Task: estimate the r2SCAN+D3(BJ) result for the (1 1 0) face of ZrCu2Zn in Fm-3m, no. 225 (6.5 Å thick film).
Answer: workfunction 4.03 eV

Task: estimate the DFT-r2SCAN result for Cu8GaSi2 in Immm, no. 71.
Answer: volumetric mass density 7.792 g/cm^3, average nearest-neighbor distance 2.415 Å, a 3.836 Å, unit-cell parameter b 6.203 Å, lattice parameter c 11.36 Å and average distance between Si and its 10 nearest neighbours 2.466 Å

Experiment gives SrHfO3 (cubic perovskite, Pm-3m) a band gap of 6.1 eV.
Task: estimate the PBEsol+SOC result for strontium hafnium oxide in Cmcm, no. 63.
Answer: calculated largest energy gap near the Fermi level 3.881 eV and calculated energy gap between occupied and unoccupied states 3.881 eV

Task: estimate the DFT-r2SCAN result for CaCo2P2 in P4/nmm.
Answer: average volume per atom 13.7 Å³ per atom